{"formula": "2×1-reconstructed Si(001), otherwise H-terminated", "case": "reaction Si2H5* + H* → SiH2* + SiH4(g) (elimination from an adsorbed fragment; the group's SiH3 leaves with the other site's H) at neighbouring atoms of two dimers in one row (Ge-Si2H5 and Ge-H), 2.36 nm² cell", "xc": "transition-state theory on HSE06-D3(BJ)//r2SCAN+rVV10", "remark": "not checked against measurements", "log10 of the rate coefficient for crossing the barrier, in s⁻¹, at 400 °C": -3.2, "log10 of the rate coefficient for crossing the barrier, in s⁻¹, at 600 °C": 0.7, "log10 of the rate coefficient for crossing the barrier, in s⁻¹, at 800 °C": 3.2, "log10 of the rate coefficient for crossing the barrier, in s⁻¹, at 1000 °C": 4.9}
{"formula": "Si(100)-(2×1), with one OH and one H on each dimer, and every OH on the same side of the row", "case": "reaction O-H* + O-Si(SiCl3)Cl2* → (O)2Si(SiCl3)Cl* + HCl (later ligand exchange; following O-H* + Si2Cl6 → O-Si(SiCl3)Cl2* + HCl; the grafted Si is bonded to one O of the surface; SiCl3 = trichlorosilyl), 1.18 nm² cell", "xc": "transition-state theory on r2SCAN+rVV10", "remark": "this method missed its lab check on barriers; may be largely strain", "log10 of the rate coefficient for crossing the barrier, in s⁻¹, at 100 °C": -3.1, "log10 of the rate coefficient for crossing the barrier, in s⁻¹, at 200 °C": -0.1, "log10 of the rate coefficient for crossing the barrier, in s⁻¹, at 300 °C": 1.9, "log10 of the rate coefficient for crossing the barrier, in s⁻¹, at 400 °C": 3.3}
{"formula": "SiO₂(101) surface (α-cristobalite) bearing 4.9 OH/nm² as single silanols", "case": "reaction O-HfI3* + H2S → O-HfI2(SH)* + HI (co-reactant's ligand exchange; following O-H* + HfI4 → O-HfI3* + HI; the grafted Hf is bonded to one O and one OH of the surface), 1.63 nm² cell", "xc": "transition-state theory on ωB97M-V//r2SCAN+rVV10", "remark": "r2SCAN+rVV10 missed its lab check on barriers; the products lie above the transition state", "log10 of the surface reaction rate constant in s⁻¹, starting from the adsorbed state, at 300 °C": 2.0, "log10 of the surface reaction rate constant in s⁻¹, starting from the adsorbed state, at 400 °C": 3.4}
{"formula": "uncovered Ru(0001) surface", "case": "reaction Ru(EtCp)2 → C14H17Ru* + H* (dissociative adsorption), 1.01 nm² cell", "xc": "transition-state theory on r2SCAN+rVV10", "remark": "this method missed its lab check on barriers; crowded by its periodic images", "log10 of the surface reaction rate constant in s⁻¹, starting from the adsorbed state, at 100 °C": 3.0, "log10 of the surface reaction rate constant in s⁻¹, starting from the adsorbed state, at 200 °C": 5.0, "log10 of the surface reaction rate constant in s⁻¹, starting from the adsorbed state, at 300 °C": 6.4, "log10 of the surface reaction rate constant in s⁻¹, starting from the adsorbed state, at 400 °C": 7.4}
{"formula": "strained Si(001)-2x1:H (+1.5% in-plane, negative for compression)", "case": "reaction Sn (second layer) + Si (top layer) → Sn (top layer) + Si (second layer) (direct exchange between the top two layers; the two bonded atoms swap places directly, with no adatom or vacancy to help), 2.44 nm² cell", "xc": "transition-state theory on rev-vdW-DF2//r2SCAN+rVV10", "remark": "not checked against measurements", "log10 of the rate coefficient for crossing the barrier, in s⁻¹, at 400 °C": -4.1, "log10 of the rate coefficient for crossing the barrier, in s⁻¹, at 600 °C": 0.2, "log10 of the rate coefficient for crossing the barrier, in s⁻¹, at 800 °C": 2.8, "log10 of the rate coefficient for crossing the barrier, in s⁻¹, at 1000 °C": 4.7}
{"formula": "clean InN (101̄0) facet", "case": "reaction Ge (adatom) + In (top layer) → Ge (top layer) + In (adatom) (an adatom's exchange into the top layer), 1.61 nm² cell", "xc": "transition-state theory on r2SCAN+rVV10", "remark": "not checked against measurements", "log10 of the rate coefficient for crossing the barrier, in s⁻¹, at 400 °C": 7.0, "log10 of the rate coefficient for crossing the barrier, in s⁻¹, at 550 °C": 7.9, "log10 of the rate coefficient for crossing the barrier, in s⁻¹, at 700 °C": 8.6}
{"formula": "β-Si₃N₄(0001) substrate with reactive-site densities of 6.0 NH₂/nm² and 6.0 NH/nm²", "case": "reaction N-H* + N-Si(SiCl3)Cl2* → (N)2Si(SiCl3)Cl* + HCl (later ligand exchange; following N-H* + Si2Cl6 → N-Si(SiCl3)Cl2* + HCl; the grafted Si is bonded to one NH of the surface; SiCl3 = trichlorosilyl), 1.50 nm² cell", "xc": "transition-state theory on r2SCAN+rVV10", "remark": "this method missed its lab check on barriers; may be largely strain; the products lie above the transition state; the saddle may be that of another motion", "log10 of the rate coefficient for crossing the barrier, in s⁻¹, at 100 °C": -6.7, "log10 of the rate coefficient for crossing the barrier, in s⁻¹, at 200 °C": -2.3, "log10 of the rate coefficient for crossing the barrier, in s⁻¹, at 300 °C": 0.6, "log10 of the rate coefficient for crossing the barrier, in s⁻¹, at 400 °C": 2.7}
{"formula": "Ge(110) surface with H termination", "case": "reaction H* + H* → H2(g) (recombinative desorption) at two top atoms that surface each other across a trough (Ge-H and Sn-H), 1.36 nm² cell", "xc": "transition-state theory on rev-vdW-DF2//r2SCAN+rVV10", "remark": "r2SCAN+rVV10 missed its lab check on barriers", "log10 of the rate coefficient for crossing the barrier, in s⁻¹, at 300 °C": 6.1, "log10 of the rate coefficient for crossing the barrier, in s⁻¹, at 400 °C": 7.4, "log10 of the rate coefficient for crossing the barrier, in s⁻¹, at 500 °C": 8.3}